Simulation summary

cubic La$_{4}$Pb$_{3}$(310) (I$\bar{4}$3d, no. 220) by r2SCAN meta-GGA -> γ$_{surf}$ 0.91 J/m2
orthorhombic Zr$_{3}$GeN(130) (Cmcm, no. 63) by r2SCAN meta-GGA -> γ$_{surf}$ 1.62 J/m2